Computed values

Task: estimate the PBEsol result for ScBAs2 (space group P3m1).
Answer: total density of states (TDOS) at E_F 0.651 states/eV per atom and ⟨v_F⟩ 2.566 10⁵ m/s

Task: estimate the r2SCAN result for PdNiSi2 (space group P2_1, No. 4).
Answer: total density of states (TDOS) at E_F 0.232 states/eV per atom

Q: What does r2SCAN give for GaAs (space group P6_3/mmc, No. 194)?
A: The total density of states (TDOS) at E_F is 0.380 states/eV per atom.

Task: estimate the PBE result for YSe (space group Fm-3m, No. 225) (using the YS cell parameters).
Answer: total density of states (TDOS) at E_F 0.447 states/eV per atom and ⟨v_F⟩ 9.233 10⁵ m/s

Task: estimate the LDA result for Al2Zn3Pd3 (space group Pmm2, No. 25).
Answer: total density of states (TDOS) at E_F 0.294 states/eV per atom

Q: What does PBE give for SnPb3 (space group C2/m, No. 12)?
A: The total density of states (TDOS) at E_F is 0.514 states/eV per atom.

Q: What does PBE give for Sn4CuAu3 (space group P-3m1)?
A: The total density of states (TDOS) at E_F is 0.346 states/eV per atom.

Q: What does r²SCAN+SOC give for TiSSe (space group P-3m1, No. 164)?
A: The total density of states (TDOS) at E_F is 0.162 states/eV per atom.